HSE run on orthorhombic Ta2WCO2 (Amm2, #38) (remark: doubtful: it includes the strain energy of another functional's geometry) finished: ΔH_f = -0.9 eV atom⁻¹
r²SCAN run on orthorhombic Cu2CdSnS2Te2 (Fmm2, #42), at 2 GPa (remark: doubtful: the gap is so narrow that the bands may be crossed or inverted) finished: theoretical band-gap energy = 0.1 eV
r²SCAN run on Ta4GeP3 (C2) finished: cell volume per atom = 16 Å3/atom
GGA-PBEsol run on orthorhombic Hf2SnGeO8 (Cmmm, #65) finished: static dielectric constant ε_0 = 19
HSE run on tetragonal InGa2AlSb4 (P-42m, #111), +1% equibiaxial strain in (001) finished: relative change in the (001) interplanar spacing = -0.908 %
HSE run on Li2InGaSe4 (I-4) finished: ΔH_f = -1.0 eV atom⁻¹
LDA run on tetragonal Rb2TiBr4Cl2 (I4/mmm, #139) finished: mean high-frequency relative permittivity = 3.974, directionally averaged long-wavelength refractive index = 1.993
LDA run on Ba2CuAgO8 (P1) finished: mixing energy relative to BaCuO4 and BaAgO4 in the P-1 structure = 4.463 meV per atom